Calculated properties

Ni3Pt4Al (I4/mmm) was studied in r2SCAN, where its mean interband ε2 from 800 to 2500 nm equals 51.
ZrIrSn (P-62c) was studied in r2SCAN, where its mean interband ε2 from 800 to 2500 nm equals 21.
rock-salt scandium monosulfide (Fm-3m) was studied in r2SCAN, where its mean interband ε2 from 800 to 2500 nm equals 1.6.
Y3Ru2Tl (P4/mmm) was studied in r2SCAN, where its mean interband ε2 from 800 to 2500 nm equals 20.
Sc3CuZn2 (Cmmm) was studied in r2SCAN, where its mean interband ε2 from 800 to 2500 nm equals 12.
Within r2SCAN, Pd9Ga2Te (P4/mmm) is found to have a mean interband ε2 from 800 to 2500 nm of 46.
LaMgIrSi2 (I-4m2) was studied in r2SCAN, where its mean interband ε2 from 800 to 2500 nm equals 32.
Y6Rh2AuTe3 (C2/m) was studied in r2SCAN+rVV10, where its mean interband ε2 from 800 to 2500 nm equals 19.
Within r2SCAN, ScZr4Ni5Sn5 (R3m) is found to have a mean interband ε2 from 800 to 2500 nm of 6.1.
Within r2SCAN, Y4InN3 (P63/mmc) is found to have a mean interband ε2 from 800 to 2500 nm of 15.
Within r2SCAN, TaNbNi2B2 (Amm2) is found to have a mean interband ε2 from 800 to 2500 nm of 35.
Within r2SCAN, Mg2Pd2Zn15 (R-3m) is found to have a mean interband ε2 from 800 to 2500 nm of 80.
Within r2SCAN, La2PtSn3 (Cm) is found to have a mean interband ε2 from 800 to 2500 nm of 42.
CaPd3Si2 (Imma) was studied in r2SCAN, where its mean interband ε2 from 800 to 2500 nm equals 31.
Within r2SCAN, La2Rh3CuAs4 (P-4m2) is found to have a mean interband ε2 from 800 to 2500 nm of 30.
Within r2SCAN, La2TiIr4Si3 (P-4m2) is found to have a mean interband ε2 from 800 to 2500 nm of 27.
Sr2Zn5Sn3 (P4mm) was studied in r2SCAN, where its mean interband ε2 from 800 to 2500 nm equals 23.
Ce4FeBi2 (I4/mmm) was studied in r2SCAN+rVV10, where its mean interband ε2 from 800 to 2500 nm equals 18.
YAgP2 (P4/nmm) was studied in r2SCAN, where its mean interband ε2 from 800 to 2500 nm equals 14.
Sc2Pd2Sn (R-3m) was studied in r2SCAN, where its mean interband ε2 from 800 to 2500 nm equals 31.
Within r2SCAN, YSbS (P4/nmm) is found to have a mean interband ε2 from 800 to 2500 nm of 4.1.
Zr4ZnSb (P4/mcc) was studied in r2SCAN, where its mean interband ε2 from 800 to 2500 nm equals 37.
SrPtCuSb2 (P4/nmm) was studied in r2SCAN, where its mean interband ε2 from 800 to 2500 nm equals 26.
Y4AsP2S (P2/m) was studied in r2SCAN, where its mean interband ε2 from 800 to 2500 nm equals 0.74.